DFT results

alpha-quartz SiO₂, N–N complex (N_O–N_O), charge -1, spin 1/2, about C1 symmetry, nucleus: O with 2 Si at 1.60 to 1.64 Å, 5.05 Å from the atom with the most spin by PBEsol on HSE06 geometries (remark: HSE06, which gave the structure, may spread the hole too far) -> isotropic ¹⁷O hyperfine coupling a -6.22 MHz, axial ¹⁷O hyperfine coupling b (A∥ = a + 2b) -1.35 MHz, quadrupole coupling eQVzz/h of ¹⁷O -5.05 MHz, net spin on the atom (in its Voronoi cell) 0.009 electrons